| Compound | Space group | Case | Method | Remark | Result |
|---|---|---|---|---|---|
| α-cristobalite SiO$_2$(101) at a surface fluorine density of 4.9 nm⁻² | - | ligand transfer F* + BF2Cl → Cl* + BF3, which hands Cl to a top Si atom (originally bonded to 3 O and 1 F), A = 1.63 nm² per surface cell | transition-state theory on r2SCAN+rVV10 | this method missed its lab check on barriers | common logarithm of the reaction frequency per free site in s⁻¹ at 150 °C, gas supplied at 1 Torr -11.5; common logarithm of the reaction frequency per free site in s⁻¹ at 250 °C, gas supplied at 1 Torr -9.1; common logarithm of the reaction frequency per free site in s⁻¹ at 350 °C, gas supplied at 1 Torr -7.5; base-10 logarithm of the forward rate constant in s⁻¹ at 150 °C, with the adsorbed state as the initial state -4.0; base-10 logarithm of the forward rate constant in s⁻¹ at 250 °C, with the adsorbed state as the initial state -1.1; base-10 logarithm of the forward rate constant in s⁻¹ at 350 °C, with the adsorbed state as the initial state 0.8 |
| vitreous GeSe$_2$ | - | reaction Ge-Se + H2S → Ge-SH + H-Se of one molecule with one Ge-Se bond, single reaction site picked for a low TS: breaking bond 2.44 Å, first shell of attacked Ge 2 Se, first shell of leaving Se 2 Ge, angle at leaving atom 94° | r2SCAN on r2SCAN+rVV10 geometries | barely checked against measurements; a learned potential made the glass; probably about 0.2 eV too low, to judge by coupled cluster on molecules; the attacked bond doesn't fully break | reaction barrier measured from the free molecule and the empty glass 0.70 eV; E$_a$ (from the molecule's lowest state next to the bond) 0.50 eV |
| V_O defect in the interface region of a-HfO$_2$ on a-In$_2$O$_3$ | - | 4-coordinated site (all Hf) in a-HfO$_2$, 4.1 Å away from interface 1, E$_F$ at the top of the a-In$_2$O$_3$ valence band, μ set by molecular O$_2$ | HISS | one site in one model; not checked against measurements | ΔH$_f$ (q = 0) 6.60 eV |
| LaF$_3$ bulk | P-3c1 | etch reaction LaF3(s) + 2 Hdmae(g) → LaF(dmae)2(g) + 2 HF(g) (dmae = 2-dimethylaminoethoxide) | HSE06-D3(BJ)//r2SCAN+rVV10 | only r2SCAN+rVV10 has a lab check's verdict | ΔE$_{rxn}$ per atom removed (overall reaction) 4.62 eV |
| amorphous In-Zn oxide (In:Zn = 1:1) | - | Zn atom (bonded to 5 O; 3.95 Å from the defect) at interstitial H (charge -1; as a hydroxyl; nearest metals Zn at 2.5 Å, Zn at 2.7 Å, In at 2.8 Å, In at 2.8 Å and In at 3.0 Å) | r²SCAN | such values missed their lab check; a learned potential made the glass; it may ionize in a larger cell; metals trap two of the electrons, and in HSE06 such forms are almost never as stable as charge +1 | ⁶⁷Zn C_Q -19.7 MHz; electric-field-gradient (EFG) asymmetry η 0.15 |
| grain boundary diffusion of S along the Σ5 (310)[001] symmetric tilt grain boundary in fcc Ir | - | - | RPBE | the same calculation in r2SCAN missed its lab check | ΔE for moving the solute from its most stable bulk Ir site to the segregation site (negative = downhill) -1.80 eV |
| molybdenum | No. 229 | ordered substitutional alloy with Al occupying 1/16 of the Mo sites, charge-neutral Mo$_{15}$Al cell with Pm-3m symmetry, uniaxial tensile loading along [100], all other stress components relaxed to zero | r²SCAN | - | transverse strain along [010] at 1% tensile strain -0.3 %; transverse strain along [010] at 2.5% tensile strain -0.7 %; transverse strain along [010] at 5% tensile strain -1.3 %; transverse strain along [010] at 7.5% tensile strain -2.0 %; transverse strain along [010] at 10% tensile strain -2.7 %; transverse strain along [010] at 12.5% tensile strain -3.5 % |
| aqueous conversion of [Sr(NO3)(OH)(H2O)6] (distorted dodecahedral, singlet, ligand bound by 1 O) to [Sr(NO3)(OH)(H2O)5] (capped trigonal prismatic, singlet, ligand bound by 1 O) | - | balanced by liquid water; ligand, in any protonation state: nitrate | r2SCAN-D4/SMD//B3LYP-D4 with no outer waters | not checked against measurements | standard ΔG at 25 °C -6.8 kJ/mol |